DFT results

When Rb3MnRh2Hf4O14 in P-1 is calculated with hybrid DFT (HSE06), the calculated E_g is 3.18 eV.
We ran DFT (r2SCAN) on ThHfTa2N6 (thorium hafnium tantalum nitride) in Pmc21 and found that its compression modulus is 230 GPa.